Sn2GeSiO8 [Imm2, orthorhombic] by GW (G₀W₀@r2SCAN) -> theoretical energy band gap 4.02 eV
Y4LaAl5 [P4/mmm] by PET-OMat-S (machine-learned potential) (remark: without LO-TO splitting) -> maximum zone-center phonon frequency (no LO-TO splitting) 227 cm⁻¹
InGaAlP2As [Cm] by DFT (LDA) -> mh* (harmonic average over directions) 0.171 m0
Si2CN4 [Aea2, orthorhombic], [100] axis strained uniaxially by -2.4% by HISS -> theoretical direct gap Eg,dir 6.583 eV, total energy per atom referenced to zero strain 3.780 meV per atom, longitudinal stress in uniaxial tension (+) or compression (−) -3.851 GPa
SnFe3Ge2 (tin iron germanide) [P6/mmm, hexagonal] by HISS -> volume 16.7 A^3/atom
intermetallic Ta6Zn2GaAl3 [C2, monoclinic] by SevenNet-0 (machine-learned potential) -> elastic-constant Debye temperature TD 196.4 K
Nb3TiCN2 [Imm2] by DFT-PBEsol (remark: without LO-TO splitting) -> maximum zone-center phonon frequency (no LO-TO splitting) 658 cm⁻¹
Ga7AlAs7P [R3m] by DFT-r2SCAN -> lowest zone-center optical phonon frequency (negative if imaginary) 33.44 cm⁻¹